Computed values

| compound | case | functional | remark | isotropic hyperfine coupling constant a_iso for ⁶³Cu [MHz] |
|---|---|---|---|---|
| cassiterite (stannic oxide) | Cu_Sn defect, charge 0, spin 3/2, about C2v symmetry, nucleus: Cu with 6 O at 1.92 to 2.08 Å, part of the defect and with the most spin | PBEsol on HSE06 geometries | transition-metal guests' couplings missed their lab check; the ground state is unsure; much of the isotropic part may be the PAW potential's error; the orbital term is left out, and may be large | -126 |